Simulation summary

* orthorhombic ZrCa2O4 (space group Pbam, #55), (100) face, 14.2 Å thick: DFT (r2SCAN) EA 2.9 eV
* rhombohedral ScRbTe2 (space group R-3m, #166), (11-20) face, 4.3 Å thick: DFT (r2SCAN) EA 2.8 eV
* ZnSiO3 (space group Pnma), (100) surface, 9.8 Å film: r²SCAN+rVV10 EA 3.5 eV
* rhombohedral La2GeI2 (space group R-3m, #166), 2D sheet, 3 layers thick: HISS EA 4.5 eV
* NiTa2O6 (space group P42/mnm), (100) surface, 4.7 Å film: HSE12s EA 4.5 eV
* triclinic potassium tribromide (space group P-1, #2), (001) face, 14.0 Å thick: DFT (r2SCAN) EA 4.3 eV
* monoclinic InCsBr2 (space group C2/c, #15), (001) face, 10.0 Å thick: DFT (r2SCAN) EA 1.9 eV
* orthorhombic SnGe2Se2Te (space group Cmc2_1, #36), (110) face, 5.7 Å thick: TPSS EA 3.5 eV